Calculated properties

HSE gives a Be atom occupying a Zn lattice site (BeZn) in wurtzite ZnO in P6_3mc, No. 186 a Be–O nearest-neighbour bond length for charge 0 of 1.69 Å and a Δr(Be) from the lattice site, q = 0 of 0.01 Å.